Calculated properties

Formula  Symmetry  System  Functional  Softest optical mode frequency at q = 0 (negative if unstable) [1/cm]
Ni$_{2}$PtSi  Pmma  -  MACE-MPA-0 (machine-learned potential)  -70.67
Ag2CdSiSe4  Pmn21  -  MACE-MPA-0+D3(BJ) (machine-learned potential)  21.17
C$_{10}$H$_{10}$F$_{2}$CdN$_{6}$O$_{2}$  P$\bar{1}$  -  rVV10  27.83
BaAu2SiSe4  I222  -  GGA-PBEsol  23.79
PuCoC$_{2}$  Amm2  +0.75% biaxial strain in the (001) plane  CHGNet 0.3.0 (machine-learned potential)  119.4
V2Te  C2/m  -  PET-OMat-S (machine-learned potential)  60.78
LiBGeS$_{4}$  I$\bar{4}$  -  PET-MAD-S 1.6 (machine-learned potential)  122.8
C$_{10}$H$_{10}$Cl$_{4}$N$_{2}$Pt  C2/m  at 3 GPa  rVV10  62.17
Zr3Fe2Rh  P4/mmm  -  GGA-PBEsol  69.25
V$_{4}$GaPb  P4/mmm  -  PET-MAD-S 1.6 (machine-learned potential)  90.29
CaPbSeS  P4mm  -  r2SCAN meta-GGA  34.19
La$_{4}$PTe$_{2}$S  P2/m  -  GGA-PBEsol  67.33